DFT results

Pb₅Mg₂Se₂Te₅ (space group R3m); HSE06 hybrid DFT; calculated electronic band gap 0.86 eV
In4NAs2Sb (space group R3m); HSE06 hybrid DFT; calculated electronic band gap 0.00 eV